| Compound | Space group | Case | Method | Remark | Result |
|---|---|---|---|---|---|
| amorphous In-Ga-Zn oxide (In:Ga:Zn = 4:1:1) | - | O atom (bonded to 3 In and 1 Zn; 3.49 Å from the defect) at an O vacancy (charge +2; the missing O was bonded to 2 In and 1 Zn; nearest metals In at 2.3 Å, Zn at 2.4 Å, In at 2.6 Å, Zn at 2.9 Å and In at 3.1 Å) | HSE06 on r2SCAN geometries | such values missed their lab check; a learned potential made the glass | oxygen-17 quadrupolar coupling C_Q -0.89 MHz |
| dissociation of adsorbed SiI3OCH3 into adsorbed CH3O and SiI3 on Si-terminated ZrSi2(021) (lattice parameters c < a < b) | - | - | optB88-vdW//rev-vdW-DF2 | not checked against measurements | ΔE_rxn (species adsorbed separately) -1.36 eV |
| the reaction Rh(cod)* + O* → Rh(cyclo[CH2CH2CHCHCH2CHCHCH])* + OH* on Rh(100) | - | cod: 1,5-cyclooctadiene | harmonic transition-state theory on rev-vdW-DF2 | this method missed its lab check on barriers | log10 of the forward reaction rate per site in s⁻¹ at unit coverages and 200 °C 2.6; log10 of the forward reaction rate per site in s⁻¹ at unit coverages and 300 °C 4.3; log10 of the forward reaction rate per site in s⁻¹ at unit coverages and 400 °C 5.6; log10 of the reverse rate constant in s⁻¹ at 300 °C, per site at unit coverages 4.6 |
| the reaction AlHCl* → AlCl* + H* on Al/Cu-terminated θ-CuAl2(101) | - | - | r2SCAN+rVV10//rev-vdW-DF2 | the same calculation in rev-vdW-DF2 missed its lab check | transition-state energy relative to the adsorbed reactant 0.24 eV |
| Hf0.5Zr0.5O2 in the polar orthorhombic phase (space group Pca2_1, No. 29) with uncompensated V_O on 1.56% of O sites | - | (111) film, +2% biaxial strain, Hf16Zr16O63 SQS cell, homogeneous polarization switching via Pbcm with O crossing the cation planes | r2SCAN+rVV10 | this method missed its lab check; real films switch at far lower fields | homogeneous-switching coercive field from the path's steepest slope, forward 15.5 MV/cm; ideal coercive field from the steepest point of the switching energy profile, backward 16.1 MV/cm |
| interstitial Ge near the interface of HfO2/SiO2 on Si0.75Ge0.25(001) strained to Si | - | 0.3 Å into the Si0.75Ge0.25 from interface 4, the lower (001) face of Si0.75Ge0.25 against SiO2, bonded to 3 Ge + 2 Si at charge +2, bonded to 1 Ge + 1 H + 1 Si at charge -1 | HSE06 | one site in one model; the defect moves or rebonds away from this site; this method missed its lab check | U_eff = E(q+1) + E(q−1) − 2E(q) at q = +1 -0.39 eV; U_eff = E(q+1) + E(q−1) − 2E(q) at q = 0 1.87 eV |
| In adatom on a freestanding 1T-phase ZrS2 monolayer | - | - | r2SCAN+rVV10 | depends on the cell's size; not checked against measurements | binding energy of the free neutral atom to the sheet (positive if bound) 2.52 eV |
| shorted Hf0.5Zr0.5O2-based FeCAP (Pca21 phase, (111) orientation) with Pt(111) electrodes | - | 6 cation planes thick, ordered alloy, fcc Pt strained to fit the film, abrupt single-domain model, polarization counted from cubic fluorite, polarized from bottom to top, with one O vacancy just above cation plane 4 from the bottom (by its place in the cubic fluorite), on a site that is fourfold in the bulk, one per 45 Å², neutral cell | r2SCAN+rVV10 | not checked against measurements; an electrode reconstructed | excess Bader electron count due to the defect, summed over the bottom electrode's own atoms 0.30; defect-induced change in total Bader electron population of the top electrode's host atoms 0.53 |
| corundum (alumina) | - | Ca_{Al}-Cl_{O}, charge +1, spin 1/2, about C1 symmetry, nucleus: Ca with 7 O at 2.09 to 2.86 Å and 1 Cl at 2.51 Å, part of the defect, 4.0 Å from the atom with the most spin | DD-PBE0 on HSE06 geometries | - | calcium-43 NQCC -5.32 MHz; local spin population from Voronoi analysis 0.015 electrons |
| C at a subsurface interstitial site of Al-terminated NiAl(100) | - | 1.5 carbon atoms per nm², in the most stable of the sites lying up to 2.15 Å under the surface | r2SCAN+rVV10 on rescaled rev-vdW-DF2 geometries | the same calculation in rev-vdW-DF2 missed its lab check on pure metals; the clean slab may be magnetic; a host atom moved far off its site; metastable, as a structure with a displaced host atom lies lower | absorption energy (C referenced to gas-phase CH4 − 2 H2, negative = exothermic) 3.62 eV |
| amorphous SiO2 on amorphous InGaZnO4 (model 2) | - | O atom (bonded to 2 Si at 1.61 to 1.65 Å with an angle of 142°; 2.7 Å from the defect's centre; 1.0 Å into the amorphous SiO2 from the interface) at an O vacancy with added N (charge 0; spin moment 1 μB; 1.8 Å into the amorphous SiO2 from the interface) in a stack | PBEsol ΔSCF on HSE06 geometries | atoms' shifts narrowly missed their lab check; one small model of the interface; the mean of any spin-split line; includes this model's interface dipole | oxygen 1s binding energy minus its average over the interior of the amorphous InGaZnO4 lacking the defect 1.21 eV |
| α-quartz SiO2(10-10) (vicinal silanol density 7.6 nm⁻²) | - | C atom (in C2H8N, which has no bond to the surface; bonded to 3 H and N; one of 2 alike) of reacted HNMe2 (turned into C2H8N (with H from the slab, with no bond to the surface)), at a coverage of 0.76/nm² | HSE06 ΔSCF on r2SCAN+rVV10 geometries | not checked against measurements; other products may be lower | core-level C 1s binding-energy shift relative to C bonded to 3 H and N in gaseous HNMe2 1.23 eV |
| HfZrO4 | Pc | Si on Hf's site next to a vacancy of O, on the O site with 2 Hf + 1 Zr neighbours at a mean 2.11 Å, net spin 0 μB at charge 0 and 1 μB at charge -1, in a metastable form at charge -1 | r2SCAN | it has rearranged away from the named sites; the host also self-traps holes; such values missed their lab check | free-to-bound emission linewidth at 0 K (hole capture in charge state -1) 0.49 eV |
| hydroxyl-covered β-Ga2O3(010) slab with 5.8 terminal and 5.8 bridging OH per nm² of surface | - | O atom (in C4H10GaO3; bonded to 2 O; accepting an H bond from O) of the adsorbed product of the step O-GaEt2* + O3 → O-GaEt(CH2CH2-OOOH)* (earlier: GaEt3 binds at O-H and loses Et as C2H6), at a coverage of 0.73/nm² | r2SCAN ΔSCF on r2SCAN+rVV10 geometries | its lab check passed, but had no case like this; the product may have lower forms; less sure, as electrons probably drifted into a level that the hole pulls down | O 1s core-level binding energy (CLBE, from the surface's pre-adsorption vacuum level, aligned to one measured peak) 540.01 eV; ΔE_B(O 1s) relative to the substrate line 4.27 eV; O 1s XPS shift due to final-state effects, measured from the substrate's own peak 0.59 eV |
| a shorted capacitor of tetragonal (P4mm) PbZr0.5Ti0.5O3 (001) between TiN(001) electrodes | - | 17 cation planes thick, ending in PbO, ordered alloy, rock-salt TiN strained to fit the film, abrupt single-domain model, planes counted from the interface that the polarization points away from | r2SCAN+rVV10 | not checked against measurements; the electrode is strained by up to 5.5% | out-of-plane polar cation–anion displacement in cation layer 7 0.51 Å; out-of-plane polar cation–anion displacement in cation layer 8 0.38 Å; out-of-plane polar cation–anion displacement in cation layer 9 0.51 Å; out-of-plane polar cation–anion displacement in cation layer 10 0.38 Å; out-of-plane polar cation–anion displacement in cation layer 11 0.51 Å; out-of-plane polar cation–anion displacement in cation layer 12 0.38 Å |
| amorphous phase of In-Ga-Zn-O with 3:2:1 cation stoichiometry | - | O atom (bonded to 3 In and 1 Ga; 2.88 Å from the defect) at an O vacancy holding two H (charge 0; as two H on metals; the missing O was bonded to 1 In and 2 Ga; nearest metals Ga at 2.1 Å, In at 2.1 Å, Ga at 2.4 Å, Ga at 3.2 Å and In at 3.7 Å) | LAK on r2SCAN geometries | such values missed their lab check; a learned potential made the glass | oxygen-17 quadrupolar coupling C_Q 1.80 MHz |